DFT results

* tetragonal CrWCu2Al2 (P4mm): PBEsol N(E) within ~0.4 eV of E_F 0.457 states/eV per atom, highest phonon frequency at q = 0 for the cell used in the calculation 332.6 cm-1, energy relative to the composition-weighted average of CrCuAl and WCuAl in their P4/nmm forms -0.143 meV/atom
* La4Al4SeS (C2/m): HSE06 N(E) within ~0.2 eV of E_F 0.313 states/eV per atom
* rhombohedral Na2ScInBr6 (R3): optPBE-vdW ΔH_f -1.74 eV/atom
* tetragonal zinc selenide (ZnSe) (P4_2/mnm): PBEsol highest phonon frequency at q = 0 for the cell used in the calculation 233.0 cm-1